r²SCAN predicts that C15 ZrCo$_2$ has a permittivity at 633 nm (ε1) of -2.1 and a permittivity at 633 nm (ε2) of 31.
r²SCAN gives PtInGa [P-62m] a permittivity at 633 nm (ε1) of -16 and a permittivity at 633 nm (ε2) of 16.
r²SCAN predicts that Y$_2$PtZn$_2$ [C2/m] has an interband ε2 (0.5 eV) of 80, an interband ε2 (0.75 eV) of 48, an interband ε2 (1 eV) of 36, an interband ε2 (1.25 eV) of 28, an interband ε2 (1.5 eV) of 22 and an interband ε2 (2 eV) of 13.
r2SCAN+rVV10 gives Ba2LaInSe4 [P2/m] an elastic constant (C46) of 12.2 GPa.
r2SCAN+rVV10 predicts that thorium diantimonide [P4/nmm] has a states at Fermi level with spin-orbit coupling of 0.35 per eV per atom.
r2SCAN+rVV10 predicts that K(NH3)OH [C2/m] has a hole density of states mass of 20 m_e, an effective density of valence states at 300 K of 2.3e+21 per cm³ and a distance to the next valence band of 0.00 eV.
r²SCAN predicts that Sc7Ga2Te2 [Imm2] has a log moment slope with log volume of 1.15 and a hydrostatic bulk modulus of 72.3 GPa.
r2SCAN+rVV10 gives C6H12N2O7P2 [P-1] an elastic constant (C45) of 0.9 GPa, an elastic constant (C46) of 0.1 GPa and an elastic constant (C56) of 0.8 GPa.